Measurements on InP (F-43m) find a surface energy of 0.86 J/m² (single crystal, (110) face, indentation bend fracture). DFT-PBEsol gives a (001)-oriented surface of rock-salt InP (8.3 Å thin film) (remark: doubtful: it includes the strain energy of another functional's geometry) an E_surf of 0.5 J m-2. Measurements on Pt (phase not stated) find a mean surface energy of 2.28 J/m² (at melting point). DFT-PBE gives a (112̄0)-oriented surface of hcp Pt (9.7 Å thin film) an E_surf of 1.7 J m-2. DFT-PBE predicts that a (010)-oriented surface of ordered Hg₀.₂₅Zn₀.₇₅S (space group Cm) (9.8 Å thin film) has an E_surf of 0.3 J m-2. DFT-PBE predicts that a (112̄0)-oriented surface of AlGa₂Sb₃ (space group P3m1) (8.8 Å thin film) has an E_surf of 0.5 J m-2. DFT (LDA) predicts that a (100)-oriented surface of beta-GeTe (6.0 Å thin film) (remark: doubtful: it includes the strain energy of another functional's geometry) has an E_surf of 0.3 J m-2. DFT-r2SCAN gives a (010)-oriented surface of CoFe₃ (space group Cmmm) (8.1 Å thin film) (remark: doubtful: it includes the strain energy of another functional's geometry) an E_surf of 2.6 J m-2. SevenNet-0 (machine-learned potential) gives a (112̄0)-oriented surface of α-GaLiO₂ (space group R3̄m) (5.8 Å thin film) an E_surf of 1.3 J m-2. DFT-PBEsol predicts that a (100)-oriented surface of Cu₂Ni (space group Immm) (6.2 Å thin film) has an E_surf of 2.2 J m-2. PET-OMat-S (machine-learned potential) predicts that the (11-20) surface of Ga3PAsSb (space group P3m1) (4.1 Å film) has an E_surf of 0.4 J m-2. AM05 predicts that the (100) surface of ZrTiSi2 (space group Pmn21) (3.7 Å film) (remark: doubtful: it includes the strain energy of another functional's geometry) has an E_surf of 2.2 J m-2. DFT-PBEsol predicts that a (110)-oriented surface of TiTaC₂ (space group P4/mmm) (10.9 Å thin film) has an E_surf of 1.8 J m-2. Measurements on Al (Fm-3m) find a mean surface energy of 1.08 J/m² (polycrystal). DFT (LDA) gives a (001)-oriented surface of Al (space group Fm3̄m) (4.0 Å thin film) an E_surf of 1.1 J m-2. DFT-r2SCAN predicts that a (110)-oriented surface of CoVSi (space group F4̄3m) (15.3 Å thin film) has an E_surf of 3.0 J m-2. revPBE gives a (010)-oriented surface of ordered Hf₁.₅Ti₀.₅N (space group Amm2) (7.5 Å thin film) (remark: doubtful: it includes the strain energy of another functional's geometry) an E_surf of 2.4 J m-2. DFT-r2SCAN predicts that a (110)-oriented surface of Rh₂WTi (space group P4/mmm) (5.9 Å thin film) (remark: doubtful: it includes the strain energy of another functional's geometry) has an E_surf of 2.6 J m-2. SevenNet-0 (machine-learned potential) predicts that a (010)-oriented surface of ordered Al₀.₄In₀.₂Ga₀.₄P₀.₆As₀.₄ (space group Cm) (8.0 Å thin film) has an E_surf of 0.6 J m-2. PET-OMAD-S (machine-learned potential) gives a (0001)-oriented surface of AgLi₃ (space group P6₃/mmc) (4.6 Å thin film) an E_surf of 0.6 J m-2. In experiments on SiO2 (phase not stated), the mean surface energy is 0.287 J/m² (surface free energy in vacuo). rigid-ion Morse (force field) predicts that a (001)-oriented surface of rutile-type SiO₂ (5.4 Å thin film) has an E_surf of 0.9 J m-2. PET-OMAD-S (machine-learned potential) gives a (010)-oriented surface of Ta₃CN₂ (space group Imm2) (9.0 Å thin film) an E_surf of 3.5 J m-2. DFT-PBEsol gives the (010) surface of SnGeO4 (space group P21/c) (9.9 Å film) (remark: doubtful: it includes the strain energy of another functional's geometry) an E_surf of 1.4 J m-2. PET-OMAD-S (machine-learned potential) predicts that the (100) surface of In2AlNSb2 (space group I-4m2) (6.2 Å film) has an E_surf of 0.5 J m-2. PBE+D3(BJ) predicts that a (010)-oriented surface of GeSi₂N₄ (space group P2₁/m) (4.4 Å thin film) (remark: doubtful: it includes the strain energy of another functional's geometry) has an E_surf of 2.8 J m-2. DFT-PBEsol predicts that a (010)-oriented surface of TlAgTe (space group Pnma) (4.8 Å thin film) has an E_surf of 0.3 J m-2. DFT-PBEsol predicts that the (010) surface of Na2S (space group Pnma) (8.6 Å film) (remark: doubtful: it includes the strain energy of another functional's geometry) has an E_surf of 0.4 J m-2. DFT-PBEsol gives the (100) surface of MnP-type NiSi (space group Pnma) (15.3 Å film) an E_surf of 2.4 J m-2. PET-OMat-S (machine-learned potential) gives a (100)-oriented surface of D022 Al₃Ta (3.9 Å thin film) an E_surf of 1.9 J m-2. MACE-MPA-0 (machine-learned potential) gives the (001) surface of W2MoSi6 (space group C222) (19.8 Å film) an E_surf of 1.8 J m-2. PET-OMat-S (machine-learned potential) predicts that a (100)-oriented surface of Mn₂CrSe₃ (space group Immm) (3.7 Å thin film) has an E_surf of 0.4 J m-2. PET-OMat-S (machine-learned potential) predicts that a (010)-oriented surface of PdPtSi₂ (space group P2₁/m) (3.6 Å thin film) has an E_surf of 1.1 J m-2. Measurements on MgO (phase not stated) find a surface energy of 1.2 J/m² (single crystal, effective cleavage initiation energy, approximate mean, precracked and tested at 77 K, double-cantilever beam cleavage). DFT-PBEsol gives a (110)-oriented surface of zinc-blende MgO (9.8 Å thin film) (remark: doubtful: it includes the strain energy of another functional's geometry) an E_surf of 1.4 J m-2. PET-OMat-S (machine-learned potential) predicts that the (010) surface of W2GeSi3 (space group Amm2) (9.2 Å film) has an E_surf of 1.9 J m-2. SevenNet-0 (machine-learned potential) predicts that the (001) surface of Co3Se4 (space group C2/m) (15.8 Å film) has an E_surf of 0.8 J m-2.